Simulation summary

When ordered In₀.₆Ga₀.₄P₀.₆Sb₀.₄ [Cm] is calculated with r²SCAN, the volume is 26.7 Å³/atom.
When a zinc dopant on a nickel site (ZnNi) (site 1 of 6) in Co₅Pt₃Ni₆ [P3m1] (16.7% Zn-doped) is calculated with TM, the density of states within about 0.4 eV of the Fermi level is 1.012 states/eV per atom, the spin polarisation near the Fermi level is -60.72 %, the net spin moment of the cell is 12.4 μB and the largest spin moment on one atom is 1.882 μB.
When ordered PbSe₀.₅Te₀.₅(112̄0) [R3m] (4.3 Å thick film) is calculated with PBEsol, the surface energy is 0.28 J/m2.
When Y substituting for La in Mg2LaAg [F-43m] (1 in 8) is calculated with SOGGA, the substitution energy is 0.07 eV.
We ran BLYP on a lanthanum dopant on a strontium site (LaSr) in Sr₂TiAlO₆ [Fm3̄m] (1/8 substitution) and found that its density of states within about 0.4 eV of the Fermi level is 0.407 states/eV per atom.
We ran r²SCAN on Zn substituting for In in Y2IrIn [P4/mmm] (1 in 8) and found that its substitution energy is 0.61 eV.
When Cu₄BeZnGe₂Se₆Te₂ [Pm] is calculated with PET-MAD-S 1.6 (machine-learned potential), the shear modulus (Hill average) is 27.66 GPa, the Young's modulus (Hill average) is 72.03 GPa, the highest zone-centre vibration of the computed cell is 453.6 cm⁻¹, the energy of mixing from Cu2ZnGeSe3Te and Cu2BeGeSe3Te in the Cm structure is 3.867 meV/atom, the Poisson's ratio (Hill average) is 0.302 and the longitudinal speed of sound in a polycrystal is 4.181 km/s.
When an yttrium dopant on a lanthanum site (YLa) in LaZnAl [P4/nmm] (25% Y-doped) is calculated with LDA, the density of states within about 0.4 eV of the Fermi level is 0.831 states/eV per atom.
We ran PET-OMAD-S (machine-learned potential) on HfNb₃Rh₁₂ [Im3̄m] and found that its transverse speed of sound in a polycrystal is 3.342 km/s and its elastic Debye temperature is 455.4 K.
When InSiTe3 [P-31m] is calculated with PBEsol+D3, the hole mass (harmonic mean over directions) is 0.365 m_e.
We ran r²SCAN on an antimony dopant on a phosphorus site (SbP) in CaAuP [P6₃/mmc] (1/8 substitution) and found that its substitution energy is 0.57 eV.
We ran r²SCAN on the (001) surface of Ag4Cu3 [I4/mmm] (12.6 Å film) and found that its calculated band gap is 0.00 eV.